DFT results

[r²SCAN] InGa3P3Sb (P3m1) (remark: without LO-TO splitting): top zone-centre optical mode = 367 cm^-1
[r²SCAN] tetragonal LaCo₂Sn₂B (P4/mmm, tetragonal): lowest optical phonon frequency at Γ (imaginary shown as negative) = 85.96 cm^-1
[r²SCAN+rVV10] Ta2RhNiCu2Al2 (P-4m2), on the lattice of Hf2RhNiCu2Al2: density of states N(E) averaged over approximately EF ± 0.2 eV = 0.317 states/eV per atom
[r²SCAN+SOC] tetragonal TiTa₂Mo₃ (P4/mmm, tetragonal): density of states N(E) averaged over approximately EF ± 0.2 eV = 1.101 states/eV per atom
[PET-OMat-S (machine-learned potential)] tetragonal HfPt₂Ag (P4/mmm, tetragonal): bulk modulus = 173 GPa
[optB88-vdW] LaOBr (P4/nmm), at 1.5 GPa: lowest optical phonon frequency at Γ (imaginary shown as negative) = 98.91 cm^-1
[LDA] BaMg3O4 (Cmmm): lowest optical phonon frequency at Γ (imaginary shown as negative) = -132.1 cm^-1, ⟨ε∞⟩ = 4.041, directionally averaged long-wavelength refractive index = 2.010
[PBEsol] tetragonal ordered HgS₀.₄Se₀.₂Te₀.₄ (I-4m2, tetragonal) (remark: doubtful: two programs disagree under PBEsol): VRH Poisson's ratio = 0.374
[r²SCAN+rVV10] K2LaRuO6 (Fm-3m): density of states N(E) averaged over approximately EF ± 0.2 eV = 0.479 states/eV per atom
[r²SCAN+rVV10] GaB3N3As (R3m), on the lattice of AlB3N3As: calculated energy band gap = 0.0 eV
[r²SCAN] Ag4SrP2 (R-3m): density of states N(E) averaged over approximately EF ± 0.2 eV = 0.070 states/eV per atom
[optB88-vdW] orthorhombic PbHg₂ZnS₄ (Pmm2, orthorhombic): heat of formation = -0.5 eV atom⁻¹
[PBEsol] tetragonal RbLiTeO₄ (I-4, tetragonal) (remark: without LO-TO splitting): top zone-centre optical mode = 775 cm^-1
[LDA] monoclinic InB₃N₄ (Cm, monoclinic), under biaxial strain of +1% in the (001) plane, other dimensions fixed: calculated direct gap Eg,dir = 0.683 eV
[Stillinger-Weber (force field)] monoclinic ordered Cd₀.₆Zn₀.₄Se₀.₈Te₀.₂ (Cm, monoclinic): lowest optical phonon frequency at Γ (imaginary shown as negative) = 58.22 cm^-1
[PBEsol] tetragonal YIn₂GaN₄ (P-42m, tetragonal): harmonic mean of the directional hole effective masses = 1.157 m_e, Hill shear modulus = 45.67 GPa, VRH Young's modulus = 123.4 GPa, elastic constant C11 = 182.8 GPa, elastic constant C12 = 119.0 GPa
[HISS] tetragonal Sr₂CuAg (P4/mmm, tetragonal): elastic constant C13 = 14.50 GPa, elastic constant C33 = 44.07 GPa, elastic constant C44 = 12.24 GPa, VRH Poisson's ratio = 0.266, aggregate compressional wave velocity VP = 2.998 km s⁻¹, isotropic aggregate VS = 1.693 km s⁻¹
[SOGGA] Zn6In2N (Fm-3m): heat of formation = 0.2 eV atom⁻¹
[PBEsol] cubic Cu₈SeO₃ (F-43m, cubic): electron effective mass = 0.67 m_e
[PBEsol] RhCu2Sn (C2/m): density of states N(E) averaged over approximately EF ± 0.4 eV = 0.447 states/eV per atom, Γ-point frequency of the computational cell's topmost phonon branch = 230.0 cm^-1
[r²SCAN] BeMgCd2Te3Se (Cm): static dielectric constant = 10
[SCAN+rVV10] triclinic HgI₂Cl (P1, triclinic): heat of formation = -0.6 eV atom⁻¹
[r²SCAN+D3(BJ)] VWS4 (Amm2): ρ = 5.614 g/cm^3, mean distance to the closest neighbouring atom = 2.376 angstrom, cell length a = 12.34 angstrom, lattice parameter b = 3.176 angstrom, c lattice constant = 5.478 angstrom, V-site bond length averaged over the 6 nearest neighbours = 2.351 angstrom
[HSE03] Sc2Te (P4/nmm) (remark: doubtful: it relaxed to a cell whose proportions differ from the given one's by over 8%): bulk modulus = 28 GPa